| Compound | Symmetry | Theory | Remark | net magnetization [μB/atom] |
|---|---|---|---|---|
| Mn16Rh15GaSi16 | Cm | r²SCAN | - | 1.25 |
| CaThNb2O8 | C2 | r²SCAN | - | 0.00 |
| Co7Ge8WTe8 | P1 | r²SCAN | the magnetic order is undecided | 0.05 |
| Sr6Ga5N | R-3c | r²SCAN | - | 0.00 |
| indium bismuth selenide In2BiSe | P4/mmm | r2SCAN+rVV10 | - | 0.00 |
| ZnAlSbTe | R3m | r2SCANh | - | 0.00 |
| titanium rhenium sulfide Ti15ReS32 | Cm | r²SCAN | - | 0.00 |
| silver scandium telluride AgScTe2 | P-421m | r2SCAN+rVV10 | - | 0.00 |